Computed values

When the reaction Ga(C2H5)* + 2 F* → Ga vacancy + GaF2(C2H5)(g) at a top Ga atom (originally bonded to 3 F and 2 O) on β-Ga2O3(010) slab with a fluorinated surface holding 11.6 F per nm² (cell area 1.37 nm²) is calculated with rev-vdW-DF2//r2SCAN+rVV10 (remark: not checked against measurements; the surface is metastable, as it has a lower form), the desorption energy of the volatile etch product is 3.74 eV.

We ran HSE06-D3(BJ)//r2SCAN+rVV10 on the reaction Zr(CH3)3* + F* → ZrF(CH3)3(g) at the added Zr atom (originally bonded to 6 F) on β-ZrF4(100) carrying one extra ZrF4 formula unit (cell area 1.54 nm²) (remark: not checked against measurements) and found that its desorption energy of the volatile etch product is 1.63 eV.

When the reaction Zr(CH3CN)* + 4 F* → Zr vacancy + ZrF4(CH3CN)(g) at a top Zr atom (originally bonded to 6 F) on β-ZrF4 (100) facet (cell area 1.54 nm²) is calculated with r2SCAN+rVV10 (remark: not checked against measurements), the desorption energy of the volatile etch product is 4.22 eV.

When the reaction Hf(CF3COO)2* + 2 F* → Hf vacancy + HfF2(CF3COO)2(g) at a top Hf atom (originally bonded to 6 F) on HfF4(100) slab (cell area 1.52 nm²) is calculated with r2SCAN+rVV10 (remark: not checked against measurements), the desorption energy of the volatile etch product is 4.71 eV.

We ran r2SCAN+rVV10 on the reaction Al(HCOO)3* → Al vacancy + Al(HCOO)3(g) at a top Al atom (originally bonded to 4 F and 2 O) on AlOF (amorphous) (rebuilt surface geometry, in-plane cell area 1.39 nm²) (remark: not checked against measurements; a state may be metastable; one site of one small amorphous model) and found that its desorption energy of the volatile etch product is 5.45 eV.

When the reaction Ni(dmae)2* → Ni vacancy + Ni(dmae)2(g) (dmae = 2-dimethylaminoethoxide) at a top Ni atom (originally bonded to 5 Cl) on NiCl2(10-14) slab (cell area 1.44 nm²) is calculated with r2SCAN+rVV10 (remark: not checked against measurements; another spin state is close in energy), the desorption energy of the volatile etch product is 4.11 eV.

When the reaction Al(HCOO)* + 2 F* → Al vacancy + AlF2(HCOO)(g) at a top Al atom (originally bonded to 3 F and 3 O) on fluorinated α-Al2O3(0001), with 10.2 F per nm² (in a rebuilt form of the surface, 1.37 nm² cell) is calculated with ωB97M-V//r2SCAN+rVV10 (remark: not checked against measurements; the starting site has a lower form; the surface has many rebuilt forms, and lower ones may exist), the desorption energy of the volatile etch product is 5.17 eV.

When the reaction Cu(py)* + I* → Cu vacancy + CuI(py)(g) (py = pyridine) at a top Cu atom (originally bonded to 3 I) on CuI(110) (1.52 nm² cell) is calculated with RPBE//r2SCAN+rVV10 (remark: not checked against measurements; includes a rearrangement of the surface; the vacancy's form may be peculiar to r2SCAN+rVV10), the desorption energy of the volatile etch product is 0.34 eV.

We ran RPBE//r2SCAN+rVV10 on the reaction Hf(OCH3)4* + 4 H* (on O) → Hf vacancy holding 4 H + Hf(OCH3)4(g) at a top Hf atom (originally bonded to 5 O) on clean amorphous HfO2 surface (cell area 1.19 nm²) (remark: not checked against measurements; a state may be metastable; one patch of a glass that a learned potential made) and found that its desorption energy of the volatile etch product is -0.42 eV.

We ran rev-vdW-DF2//r2SCAN+rVV10 on the reaction Mg(HCOO)2* → Mg vacancy + Mg(HCOO)2(g) at a top Mg atom (originally bonded to 5 F) on MgF2(110) slab (cell area 1.58 nm²) (remark: not checked against measurements; a state may be metastable) and found that its desorption energy of the volatile etch product is 4.66 eV.

We ran ωB97M-V//r2SCAN+rVV10 on the reaction Zr(HCOO)* + 3 F* → Zr vacancy + ZrF3(HCOO)(g) at a top Zr atom (originally bonded to already come out onto the surface, 6.4 Å from its site, and has 6 F) on m-ZrO2(-111) fluorinated to 18.0 F per nm² (rebuilt surface geometry, in-plane cell area 1.33 nm²) (remark: not checked against measurements; includes a rearrangement of the surface; the surface has many rebuilt forms, and lower ones may exist; the surface is metastable, as it has a lower form) and found that its desorption energy of the volatile etch product is 3.23 eV.

When the reaction La(OiPr)2* + Cl* → La vacancy + LaCl(OiPr)2(g) at a top La atom (originally bonded to 8 Cl) on LaCl3(10-10) slab (cell area 1.96 nm²) is calculated with HSE06-D3(BJ)//r2SCAN+rVV10 (remark: not checked against measurements), the desorption energy of the volatile etch product is 5.18 eV.

When the reaction Ga(HCOO)3* → Ga vacancy + Ga(HCOO)3(g) at a top Ga atom (originally bonded to 5 F) on GaF3(01-12) at its fivefold site (2.01 nm² cell) is calculated with RPBE//r2SCAN+rVV10 (remark: not checked against measurements; a state may be metastable), the desorption energy of the volatile etch product is 1.02 eV.

We ran rev-vdW-DF2//r2SCAN+rVV10 on the reaction Zn(CH3CN)2* + 2 F* → Zn vacancy + ZnF2(CH3CN)2(g) at a top Zn atom (originally bonded to 4 F and 1 O) on fluorinated hexagonal wurtzite (P6_3mc) ZnO(10-10) with 11.9 F/nm² (cell area 1.34 nm²) (remark: not checked against measurements; the surface is metastable, as it has a lower form) and found that its desorption energy of the volatile etch product is 2.80 eV.

When the reaction Al(hfac)3* → Al vacancy + Al(hfac)3(g) at a top Al atom (originally bonded to 5 F) on α-AlF3(01-12), five-coordinated site (cell area 1.92 nm²) is calculated with rev-vdW-DF2//r2SCAN+rVV10 (remark: not checked against measurements; a state may be metastable), the desorption energy of the volatile etch product is 2.26 eV.

We ran ωB97M-V//r2SCAN+rVV10 on the reaction Sn(NH3)* + 4 F* → Sn vacancy + SnF4(NH3)(g) at a top Sn atom (originally bonded to 6 F) on SnF4(001) slab (cell area 1.65 nm²) (remark: not checked against measurements) and found that its desorption energy of the volatile etch product is 4.44 eV.

When the reaction Sn(HCOO)2* + 2 F* → Sn vacancy + SnF2(HCOO)2(g) at a top Sn atom (originally bonded to 5 O and 1 F) on fluorinated rutile SnO2(110) (9.3 F/nm²) (cell area 1.29 nm²) is calculated with r2SCAN+rVV10 (remark: not checked against measurements; a state may be metastable; sensitive to the slab's thickness), the desorption energy of the volatile etch product is 4.55 eV.

When the reaction Cu(HCOO)* + H* (on O) → Cu vacancy holding 1 H + Cu(HCOO)(g) at a top Cu atom (originally bonded to 1 O) on bare (111) facet of Cu2O (cell area 1.24 nm²) is calculated with r2SCAN+rVV10 (remark: not checked against measurements; its electronic state is in doubt), the desorption energy of the volatile etch product is 3.94 eV.

When the reaction LaCl3(PEt3)* + 3 H* (on O) → La vacancy holding 3 H + LaCl3(PEt3)(g) at a top La atom (originally bonded to 6 O) on clean hexagonal La2O3(0001) surface (cell area 1.20 nm²) is calculated with rev-vdW-DF2//r2SCAN+rVV10 (remark: not checked against measurements; a state may be metastable), the desorption energy of the volatile etch product is 4.04 eV.

We ran r2SCAN+rVV10 on the reaction Cu(acac)* + Cl* → Cu vacancy + CuCl(acac)(g) at a top Cu atom (originally bonded to 4 Cl) on CuCl2(001) slab (cell area 1.67 nm²) (remark: not checked against measurements; a lower magnetic state may exist) and found that its desorption energy of the volatile etch product is 1.96 eV.

When the reaction La(dmae)* + 2 F* → La vacancy + LaF2(dmae)(g) (dmae = 2-dimethylaminoethoxide) at a top La atom (originally bonded to 9 F) on LaF3(0001) slab (cell area 1.33 nm²) is calculated with RPBE//r2SCAN+rVV10 (remark: not checked against measurements), the desorption energy of the volatile etch product is 2.63 eV.

When the reaction Sc(acac)2* + F* → Sc vacancy + ScF(acac)2(g) at a top Sc atom (originally bonded to 5 F) on fivefold-coordinated site on ScF3(100) (cell area 1.62 nm²) is calculated with rev-vdW-DF2//r2SCAN+rVV10 (remark: not checked against measurements; a state may be metastable; crowded by its periodic images; the vacancy's form may be peculiar to r2SCAN+rVV10), the desorption energy of the volatile etch product is 4.21 eV.

When the reaction Co* + 2 Cl* → Co vacancy + CoCl2(g) at a top Co atom (originally bonded to 5 Cl) on CoCl2(10-14) (1.49 nm² cell) is calculated with RPBE//r2SCAN+rVV10 (remark: not checked against measurements), the desorption energy of the volatile etch product is 0.88 eV.

When the reaction In(Me2amd)2* + F* → In vacancy + InF(Me2amd)2(g) (Me2amd = N,N'-dimethylacetamidinate) at a top In atom (originally bonded to 6 F) on InF3(01-12) slab (cell area 1.17 nm²) is calculated with RPBE//r2SCAN+rVV10 (remark: not checked against measurements; a state may be metastable), the desorption energy of the volatile etch product is 0.83 eV.

When the reaction Zn(CO)* + 2 F* → Zn vacancy + ZnF2(CO)(g) at a top Zn atom (originally bonded to 5 F) on ZnF2(110) slab (cell area 1.65 nm²) is calculated with RPBE//r2SCAN+rVV10 (remark: not checked against measurements), the desorption energy of the volatile etch product is 1.90 eV.

When the reaction Mn(py)2* + 2 Cl* → Mn vacancy + MnCl2(py)2(g) (py = pyridine) at a top Mn atom (originally bonded to 5 Cl) on MnCl2(10-14) slab (cell area 1.58 nm²) is calculated with HSE06-D3(BJ)//r2SCAN+rVV10 (remark: not checked against measurements; a state may be metastable), the desorption energy of the volatile etch product is 2.40 eV.

When the reaction YCl* + 2 F* → Y vacancy + YF2Cl(g) at a top Y atom (originally bonded to 8 F) on YF3(010) (1.66 nm² cell) is calculated with ωB97M-V//r2SCAN+rVV10 (remark: not checked against measurements), the desorption energy of the volatile etch product is 6.57 eV.

When the reaction Mo(CO)5* → Mo(CO)5(g) at the added Mo atom (originally bonded to 4 Mo) on Mo(110) + adatom (cell area 1.75 nm²) is calculated with r2SCAN+rVV10 (remark: not checked against measurements; a ligand lies nearer to the terrace than to the adatom; a state may be metastable), the desorption energy of the volatile etch product is 7.18 eV.

When the reaction Zr(acac)4* + 4 H* (on O) → Zr vacancy holding 4 H + Zr(acac)4(g) at a top Zr atom (originally bonded to 6 O) on bare monoclinic ZrO2(-111) (1.33 nm² cell) is calculated with RPBE//r2SCAN+rVV10 (remark: not checked against measurements; a state may be metastable; crowded by its periodic images), the desorption energy of the volatile etch product is -1.14 eV.

We ran r2SCAN+rVV10 on the reaction Y(CH3)* + 2 F* → Y vacancy + YF2(CH3)(g) at a top Y atom (originally bonded to 3 O and 3 F) on fluorinated bixbyite Y2O3(111) with 3.1 F/nm² (cell area 1.94 nm²) (remark: not checked against measurements) and found that its desorption energy of the volatile etch product is 8.42 eV.

We ran ωB97M-V//r2SCAN+rVV10 on the reaction In(OiPr)3* + 3 H* (on O) → In vacancy holding 3 H + In(OiPr)3(g) at a top In atom (originally bonded to 5 O) on clean In2O3(111) surface of the bixbyite phase (cell area 1.78 nm²) (remark: not checked against measurements; a state may be metastable) and found that its desorption energy of the volatile etch product is 4.71 eV.